Simulation summary

Formula & Symmetry & Case & Theory & Remark & Result \\
\hline
zinc-blende InAs & - & Sb on the As site (Sb$_\text{As}$) & r2SCAN+rVV10 & - & net atomic charge of Sb from Bader analysis, defect charge state 0 -0.57 e \\
adsorbate-free InP(001) in the 2×4 mixed-dimer structure & - & neutral Sb atom on P's site, 2.77 nm² cell & r2SCAN+rVV10 & - & Bader charge of the Sb atom (in the top atomic layer) -0.41 e; Bader charge of the Sb atom (in the third atomic layer) -0.60 e; Bader charge of the Sb atom (in the fifth atomic layer) -0.57 e; Bader charge of the Sb atom (in the seventh atomic layer) -0.59 e \\
ZrSiO4 & I41/amd & Sb on Zr's site & r²SCAN & - & net atomic charge of Sb from Bader analysis, defect charge state +1 3.15 e; net atomic charge of Sb from Bader analysis, defect charge state -1 2.17 e \\
α-As$_2$Se$_3$ & - & Sb on the Se site (Sb$_\text{Se}$), on the 4e site with 2 As neighbours at a mean 2.45 Å & r2SCAN+rVV10 & - & net atomic charge of Sb from Bader analysis, defect charge state +3 0.87 e; net atomic charge of Sb from Bader analysis, defect charge state +1 0.56 e; net atomic charge of Sb from Bader analysis, defect charge state 0 0.37 e; net atomic charge of Sb from Bader analysis, defect charge state -1 0.20 e \\
wurtzite CdS & - & Sb on the S site (Sb$_\text{S}$) & r2SCAN+rVV10 & - & net atomic charge of Sb from Bader analysis, defect charge state +3 0.65 e; net atomic charge of Sb from Bader analysis, defect charge state -1 -0.56 e \\
rhombohedral GeTe & - & Sb on the Te site (Sb$_\text{Te}$) & r2SCAN+rVV10 & - & net atomic charge of Sb from Bader analysis, defect charge state -1 -0.24 e \\
cubic SrTiO$_3$ & Pm$\bar{3}$m, #221 & Sb on the Sr site (Sb$_\text{Sr}$) & r²SCAN & - & net atomic charge of Sb from Bader analysis, defect charge state +3 2.93 e; net atomic charge of Sb from Bader analysis, defect charge state +1 1.98 e \\
2H-MoTe$_2$ & P6$_3$/mmc, #194 & Sb on the Mo site (Sb$_\text{Mo}$) & r2SCAN+rVV10 & - & net atomic charge of Sb from Bader analysis, defect charge state +1 0.40 e; net atomic charge of Sb from Bader analysis, defect charge state 0 0.44 e; net atomic charge of Sb from Bader analysis, defect charge state -2 0.54 e \\
trigonal LiNbO$_3$ & - & Sb on the Li site (Sb$_\text{Li}$) & r²SCAN & - & net atomic charge of Sb from Bader analysis, defect charge state +4 3.09 e; net atomic charge of Sb from Bader analysis, defect charge state +2 2.09 e \\
Al$_7$BN$_8$ & Cm, #8 & Sb on the B site (Sb$_\text{B}$), an ordered alloy & r²SCAN & this charge state isn't settled & net atomic charge of Sb from Bader analysis, defect charge state -4 -0.75 e \\
ZnTe & F-43m & Sb on Zn's site & r2SCAN+rVV10 & - & net atomic charge of Sb from Bader analysis, defect charge state +2 0.61 e; net atomic charge of Sb from Bader analysis, defect charge state +1 0.61 e; net atomic charge of Sb from Bader analysis, defect charge state 0 0.39 e; net atomic charge of Sb from Bader analysis, defect charge state -1 0.25 e; net atomic charge of Sb from Bader analysis, defect charge state -2 -0.02 e \\